Simulation summary

Compound, Symmetry, Theory, Magnetic moment [μB/atom]
Al1 Ga1 Ni2 S5, P4/nmm, r2SCAN+rVV10, 0.00